Calculated properties

Calculations on the (100) face of Ho3CrB7 in Cmcm (outermost layer Ho3CrB7, subsurface Ho3CrB7) with r2SCAN meta-GGA yield a WF of 3.75 eV.
Calculations on the (10-11) face of Y2Ru3Ir in P63/mmc (outermost layer a half layer of Ir, subsurface YRu) with r2SCAN meta-GGA yield a WF of 3.28 eV.
Calculations on the (10-10) surface of BaAlGe in P-6m2 (ending in half a plane of Ba over Ge) with r2SCAN meta-GGA yield a WF of 2.41 eV.
With r2SCAN meta-GGA, we obtain for the (11-20) surface of BaTaS3 in P63/mmc (ending in half a plane of S over BaTaS) a WF of 3.84 eV.
Calculations on the (10-10) face of nickel germanide in P63/mmc (outermost layer Ge, subsurface 2 Ni) with r2SCAN meta-GGA yield a WF of 4.62 eV.
With r2SCAN meta-GGA, we obtain for the (110) face of YbAg2 in I4/mmm (outermost layer YbAg2, subsurface YbAg2) a WF of 3.24 eV.
With r2SCAN meta-GGA, we obtain for the (101) face of Au3SnSb2 in I4/mmm (outermost layer Au, subsurface Sn) a WF of 4.49 eV.
Calculations on the (101) face of SrPd2As2 in I4/mmm (outermost layer As, subsurface Pd) with r2SCAN meta-GGA yield a WF of 4.60 eV.
With r²SCAN+rVV10, we obtain for the (10-11) face of CsYbS2 in R-3m (outermost layer a half layer of Cs, subsurface S) a WF of 3.82 eV.
With r2SCAN meta-GGA, we obtain for the (0001) surface of Ta6CN2 in P-31m (ending in half a plane of N over 3 Ta) a WF of 4.80 eV.
Calculations on the (010) face of Ba6Ga2O in P21/c (outermost layer Ba, subsurface Ba and Ga) with r2SCAN meta-GGA yield a WF of 2.11 eV.
With r2SCAN meta-GGA, we obtain for the (112) surface of HfAl2Ge in I4/mmm (ending in HfAl2Ge over HfAl2Ge) a WF of 4.31 eV.
With r2SCAN meta-GGA, we obtain for the (001) face of Ca5Rh2 in C2/c (outermost layer Ca, subsurface CaRh) a WF of 2.68 eV.
Calculations on the (20-1) surface of Hf3Zr2Fe2 in C2/m (ending in 2 Zr over Hf) with r2SCAN meta-GGA yield a WF of 3.63 eV.
With r2SCAN meta-GGA, we obtain for the (0001) face of ZrIr3B4 in P63/m (outermost layer ZrIr3B3, subsurface B) a WF of 4.62 eV.
With r2SCAN meta-GGA, we obtain for the (001) face of SmPdSn in Pnma (outermost layer Sm, subsurface PdSn) a WF of 3.16 eV.
Calculations on the (110) surface of VAu2 in Immm (ending in VAu2 over VAu2) with r2SCAN meta-GGA yield a WF of 4.61 eV.
With r2SCAN meta-GGA, we obtain for the (001) face of CoNiSi in Pnma (outermost layer Ni, subsurface Si) a WF of 4.60 eV.
With r2SCAN meta-GGA, we obtain for the (110) surface of NbFe4Ru in F-43m (ending in 2 Fe over NbFe2Ru) a WF of 3.95 eV.
Calculations on the (110) face of beta-NiGa (outermost layer NiGa, subsurface NiGa) with r2SCAN meta-GGA yield a WF of 4.83 eV.
Calculations on the (10-11) face of CeB2C in R-3m (outermost layer Ce, subsurface 2 B) with r2SCAN meta-GGA yield a WF of 2.32 eV.
With r2SCAN meta-GGA, we obtain for the (110) face of Ba2PdO3 in Immm (outermost layer O, subsurface Ba2PdO2) a WF of 4.42 eV.
Calculations on the (100) face of YbCoC2 in Amm2 (outermost layer a half layer of Yb, subsurface CoC2) with r2SCAN meta-GGA yield a WF of 1.97 eV.
With r2SCAN meta-GGA, we obtain for the (112) surface of ScCrPd6 in P4/mmm (ending in ScCrPd6 over ScCrPd6) a WF of 4.61 eV.